Computed values

[DFT (r2SCAN)] orthorhombic LaNiSn₂ intermetallic (Cmcm), (131) facet, terminated by Ni over Sn: work function Φ = 3.8 eV
[DFT (r2SCAN)] (201̄) monoclinic Ag₂Al₂Se₃S surface (C2), terminated by Ag over S and, on the other side, terminated by Se over Al: γ_avg = 0.46 J/m², mean direction-averaged surface stress (tensile positive) = -0.1 N/m
[DFT (r2SCAN)] tetragonal La₅Ir₄Sn₁₀ intermetallic (P4/mbm), (110) facet, terminated by half a plane of La over 2 Sn: work function Φ = 3.3 eV
[hybrid DFT (HSE06)] (001) monoclinic zirconia surface (P2₁/c), terminated by O over O and Zr, from the bulk band edges: CBM depth below vacuum = 3.0 eV [experiment: ZrO2 (phase not stated): electron affinity 2.4 eV]
[DFT (r2SCAN)] orthorhombic TaNb₄C₅ (tantalum niobium carbide) (Immm): calculated E_g (with SOC) = 0.00 eV
[DFT (r2SCAN)] triclinic Ca₄Ti₄O₁₁ (calcium titanium oxide) (P1), (010) facet, terminated by O over Ca and, on the other side, terminated by 2 O over CaO: γ_avg = 1.09 J/m², mean direction-averaged surface stress (tensile positive) = 0.2 N/m
[r2SCAN+U] YCrₓMn₁₋ₓO₃ (x = 0.5) (Pnma), substitutionally disordered alloy: ΔE_mix = 15.2 meV atom⁻¹, enthalpic interaction parameter = 0.303 eV per shared site, net magnetic spin moment μ_spin = 0.70 μB/atom, density ρ = 5.67 g/cm^3, (V − V_Vegard)/V_Vegard = -0.2 %
[hybrid DFT (HSE06)] triclinic K₃AlAs₂ (potassium aluminum arsenide) (P1̄), As vacancy (V_As), site 2i at 0.13 0.91 0.54 (remark: further charges may be stable): (3+/2+) charge transition level above the VBM = 0.23 eV, (3+/2+) charge transition level below the CBM = 0.93 eV, (2+/+) charge transition level above the VBM = 0.58 eV, (2+/+) charge transition level below the CBM = 0.57 eV, (+/0) charge transition level above the VBM = 1.12 eV, (+/0) charge transition level below the CBM = 0.03 eV
[r2SCAN with HSE06 band edges] scheelite-type potassium pertechnetate (I4₁/a), substitutional Sr on the K site (Sr_K), in the growth that favours it most (remark: further charges may be stable; Its formation energy is below zero at every Fermi level, so either the crystal takes up this defect in bulk, or a competing phase that would limit it isn't listed): formation energy (E_F = E_g/2) = -1.37 eV
[r2SCAN with HSE06 band edges] monoclinic Zn₃TeS₂ (Cc), Te antisite on the Zn site (Te_Zn), site 4a at 0.04 0.4 0.03: unpaired electron number in the q = +2 state = 0.00, unpaired electron number in the q = +1 state = 1, unpaired electron number in the q = 0 state = 0.00, unpaired electron number in the q = -1 state = 1, unpaired electron number in the q = -2 state = 0.00
[hybrid DFT (HSE06)] rhombohedral Li₈TaNb₇O₂₄ (lithium tantalum niobium oxide) (R3), substitutional Ti on the Nb site (Ti_Nb), site 9b at 0.17 0.83 0.11 (remark: further charges may be stable): (3+/2+) charge transition level above the VBM = 1.29 eV, (3+/2+) charge transition level below the CBM = 3.84 eV, (2+/-) charge transition level above the VBM = 1.34 eV, (2+/-) charge transition level below the CBM = 3.78 eV
[DFT (r2SCAN)] (001) orthorhombic DyRu₂SiC surface (Cmcm), terminated by DySi over Ru and, on the other side, terminated by Ru over C: γ_avg = 2.22 J/m², mean direction-averaged surface stress (tensile positive) = 1.3 N/m
[r2SCAN with HSE06 band edges] MgAl2S4 (Pnma), Fe on Mg's site, in the growth that favours it most (remark: further charges may be stable): formation energy (E_F = E_g/2) = 0.26 eV
[DFT (r2SCAN)] GaₓB₁₋ₓP (x = 0.933) (P6₃mc), substitutionally disordered alloy: mean separation between nearest-neighbor gallium and phosphorus atoms = 2.36 Å, mean separation between nearest-neighbor boron and phosphorus atoms = 2.07 Å
[DFT (r2SCAN)] (11̄3) triclinic Li₄TeO₅ surface (P1̄), terminated by Li₄TeO₅ over Li₄TeO₅, from the bulk band edges: CBM depth below vacuum = 2.9 eV
[r2SCAN with HSE06 band edges] cubic boron nitride (F4̄3m), substitutional Si on the N site (Si_N) (remark: further charges may be stable): (0/-) charge transition level above the VBM = 3.08 eV, (0/-) charge transition level below the CBM = 2.71 eV